Calculated properties

## TaSn₃S₅Te₂Se (Pm)
rVV10 results
calculated VBM–CBM gap: 0.0 eV

## In₂S₂Se (I4₁md)
HSE06 results
calculated VBM–CBM gap: 2.8 eV